Simulation summary

crystal, space group, case, functional, remark, result, expt.
ScMo2B6, P6/mmm, -, HSE12, -, mean atomic volume 8.8 Å³ per atom, -
Sc3SiSe2, C2/m, Immm ordering, r2SCAN, -, average DOS within approximately ±0.4 eV of the Fermi level 0.344 states/eV per atom; total-energy difference E − E(ordered C2/c) 2.181 meV atom⁻¹, -
V2MoNi, P4/mmm, -, PBEsol, without LO-TO splitting, highest phonon wavenumber at q = 0 (without LO–TO splitting) 297 cm^-1, -
PbHg2ZnS4, R3m, -, mBEEF, doubtful: it includes the strain energy of another functional's geometry, formation energy from the elements -0.36 eV atom⁻¹, -
dimorphite (tetraarsenic trisulfide), -, -, r²SCAN+D3(BJ), -, CBM effective mass 1.00 m₀, -
FePt5, P4/mmm, -, r2SCAN, -, net magnetic moment μ 0.76 μB per atom, -
beta-tridymite silica, -, "+1.2% shear, axes [1-100] and [0001]", HSE06+BSE, -, binding energy E_b of the lowest-energy direct exciton 1.378 eV; BSE refractive index at 589 nm 1.496, "unstrained SiO2 (tridymite, P63/mmc): refractive index 1.47 (high-temperature polymorph); unstrained SiO2 (α-quartz, P3121): exciton binding energy 0.6 eV (single crystal, approximate, absorption edge minus first exciton peak)"
ordered Zn0.25Hg0.75Te, P-43m, -, MACE-MPA-0 (machine-learned potential), -, G_VRH 14.90 GPa; E_Hill 39.34 GPa; elastic stiffness coefficient c11 47.94 GPa; elastic stiffness coefficient c12 30.58 GPa; elastic stiffness coefficient c44 21.41 GPa; Poisson's ratio (Voigt–Reuss–Hill average) 0.320, -
YbNi2As2, I4/mmm, ε_biax = +1% in the (100) plane, r2SCAN, -, mean atomic volume 16.1 Å³ per atom, -
Zn2InAl3O8, Cm, -, PBEsol, -, formation energy from the elements -2.35 eV atom⁻¹, -
BSF, Amm2, -, rev-vdW-DF2, -, formation energy from the elements -1.48 eV atom⁻¹, -
ordered W0.75Mo0.25O3, I4mm, uniaxial strain ∥ [100]: -2.4%, GW (G₀W₀@r²SCAN), -, onset energy of strong light absorption (abs. coeff. 10/μm) 2.442 eV; R at 589 nm 22.31 %; refractive index n (λ = 589 nm) 2.789; refractive index n (λ = 193 nm) 1.311; imaginary part of the refractive index at 193 nm 1.430, -
TiNi5, C2/m, -, MEAM (force field), -, G_VRH 87.19 GPa; E_Hill 222.1 GPa; relative energy vs. the Cmmm polymorph 12.95 meV atom⁻¹; Poisson's ratio (Voigt–Reuss–Hill average) 0.273; longitudinal acoustic velocity (polycrystalline average) 5.870 km/s; transverse sound velocity v_t of the polycrystalline aggregate 3.278 km/s, -
Pt2ZnPb2, P-3m1, -, HSE06, -, mean atomic volume 21.8 Å³ per atom, -
InSbSSe2, P3m1, uniaxial strain ∥ [11-20]: -1%, LDA, -, calculated band gap 0.16 eV, -
Cu2SiSeS2, Cc, -, SOGGA, -, formation energy from the elements -0.39 eV atom⁻¹, -
Hf4PbC2Se, P-6m2, -, HSE06, -, mean atomic volume 16.9 Å³ per atom, -
AgCuAl2S4, I-42m, -, PET-MAD-S 1.6 (machine-learned potential), -, mean atomic volume 19.7 Å³ per atom, -
NiPtPd4Au2, I4/mmm, -, HSE06, -, calculated band gap 0.00 eV, -
PdZrF6, R-3, at 3 GPa, r2SCAN, -, unit-cell edge length a 5.007 angstrom; lattice parameter c 14.87 angstrom; ρ 4.809 g/cc; mean distance to the closest neighbouring atom 2.030 angstrom; shortest Zr–neighbor distance in the first coordination shell 2.015 angstrom; longest Zr–X distance (X = first-shell neighbor) 2.015 angstrom, -
ScRhPtSn, I-4m2, -, r2SCAN, "doubtful: the average over energy may be far from the value at the Fermi level itself, and can even change the other way", average DOS within approximately ±0.2 eV of the Fermi level 0.351 states/eV per atom, -
C14H10In2Cl4O4, P-1, -, r²SCAN+D4, doubtful, directional harmonic mean hole mass ⟨1/m_h*⟩⁻¹ 4.751 m₀, -
La3Pd2Ge4, C2/m, -1% uniaxial strain along [010], PBEsol, -, mean atomic volume 22.4 Å³ per atom, -
Mg3Hg3S2Te4, P3m1, -, HSE06, doubtful: it includes the strain energy of another functional's geometry, formation energy from the elements -0.67 eV atom⁻¹, -
Zn5In2S8, I-4m2, -, PBEsol, -, formation energy from the elements -0.72 eV atom⁻¹, -
FeAuSb4, P2/m, -3% biaxial strain in the (001) plane, WC, -, mean atomic volume 21.9 Å³ per atom, -
HfPt2Ni, I4/mmm, -, rev-vdW-DF2, -, mean atomic volume 15.2 Å³ per atom, -
FePb2C6P6, P-3, -, mBEEF, -, CBM effective mass 0.43 m₀, -
Ti2Co2Pd2GaAl, P-4m2, -, r2SCAN, -, net magnetic moment μ 0.47 μB per atom, -
FeCoNi2, I4/mmm, -, PBEsol, -, mean atomic volume 10.6 Å³ per atom, -
Ga4As3Bi, P-43m, "+3% shear, axes [001] and [110]", HSE06, doubtful: the result may have an error that comes from the set-up or the analysis, total energy per atom referenced to zero strain 4.180 meV atom⁻¹; shearing stress (τ) 1.668 GPa, -
Cd5Pb2S6Se, R3m, -, r2SCAN, -, formation energy from the elements -0.67 eV atom⁻¹, -